Calculated properties

According to r2SCAN+rVV10, a gain peak (mostly the antisymmetric C-H stretch of CH3 bonded to C) in the infrared difference spectrum (after less before, reacting groups only, field normal to the surface, 20 cm-1 line width) of the step O-H* + (O)2Hf(NEtMe)2* → (O)3Hf(NEtMe)* + HNEtMe (earlier: Hf(NEtMe)4 binds at O-H and loses NEtMe as HNEtMe, then the grafted group loses NEtMe as HNEtMe to another O-H) on amorphous SiO2 surface carrying 4.1 × 10¹⁴ OH/cm² (1.5 nm² surface cell) (remark: such values missed their lab check in r2SCAN+rVV10; one small patch, and a learned potential made the glass; the product may have lower forms) has a harmonic normal-mode frequency of 3102 cm-1.